First-principles data

RuIr$_{3}$ in Cmmm by HSE (remark: doubtful: it includes the strain energy of another functional's geometry) → formation energy per atom 0.0 eV per atom
YTaGe in P4/nmm by GGA-PBEsol (remark: without LO-TO splitting) → ω$_{max}$(Γ) 211 cm^-1
Ir$_{7}$Ga in Fm-3m by r²SCAN → DOS near E$_{F}$ (about ±0.2 eV) 0.750 states/eV per atom
Ti$_{3}$Co in P6$_{3}$/mmc, using the Ti$_{3}$Ga cell parameters by LDA → DOS near E$_{F}$ (about ±0.2 eV) 1.832 states/eV per atom
ZnMoN$_{2}$ in P6$_{3}$mc, +2% biaxial strain parallel to (10-10) by PET-MAD-S 1.6 (machine-learned potential) → volume per atom 11 Å^3/atom
TaZrWMo in F-43m by r²SCAN → C44 43.13 GPa, Poisson's ratio (Voigt–Reuss–Hill average) 0.383, aggregate compressional wave velocity V$_{P}$ 4.576 km s⁻¹, polycrystalline shear wave velocity 1.992 km s⁻¹, Debye temperature Θ$_{D}$ from the average sound velocity 257.5 K
LuMgTi$_{4}$Co$_{6}$ in I4/mmm by LDA (remark: doubtful: it includes the strain energy of another functional's geometry) → formation energy per atom -0.4 eV per atom
NaZr$_{2}$BiTe$_{2}$ in R-3m by LDA → DOS near E$_{F}$ (about ±0.2 eV) 0.372 states/eV per atom